r2SCAN predicts that missing O atom near the interface of a SiO2 film on Si(001) (5.9 Å into the amorphous SiO2 from interface 1, total charge 0, reaction: Si-Si + a free H atom → Si• + H-Si, or a bridge of H) (remark: one path at one site in one model; more than one step, with one saddle converged; r2SCAN's zero-point terms may not suit the hybrids; not checked against measurements) has a saddle-point energy relative to the neutral site and a free H atom of 0.10 eV. r2SCAN predicts that an O vacancy near the interface of SiO2 on the polar faces of 4H-SiC (model 4) (3.3 Å into the amorphous SiO2 from interface 1, the Si face, (0001), of 4H-SiC against SiO2, total charge 0, reaction: Si-Si + a free H atom → Si• + H-Si, or a bridge of H) (remark: one path at one site in one model; may include a change elsewhere in the stack; a doubtful saddle; no saddle lies above both ends; not checked against measurements) has a saddle-point energy relative to the neutral site and a free H atom of -0.08 eV.